Simulation summary

Q: What does LAK on r2SCAN geometries give for an In atom (bonded to 5 O; to 6 O without the defect; 2.42 Å from the defect) at an O vacancy (charge 0; the missing O was bonded to 2 In and 1 Ga; nearest metals Ga at 1.5 Å, In at 1.8 Å, In at 2.4 Å, Zn at 3.2 Å and Zn at 3.2 Å) in a-InGaZnO₄ (cooling rate 3 K/ps) (remark: such values missed their lab check, which had only other elements; a learned potential made the glass)?
A: The C_Q (e²qQ/h) of ¹¹⁵In is 358 MHz.